Calculated properties

When Mg4 Rh4 Y3 [Immm] is calculated with r2SCAN, the absorption of a small sphere in water (400 to 700 nm) is 18 μm²/μm³ and the absorption of a small sphere in water (700 to 1350 nm) is 4.7 μm²/μm³.
We ran r²SCAN+U on Np1 O6 Pa2 [P-3m1] and found that its absorption of a small sphere in water (400 to 700 nm) is 4.4 μm²/μm³ and its absorption of a small sphere in water (700 to 1350 nm) is 8.4 μm²/μm³.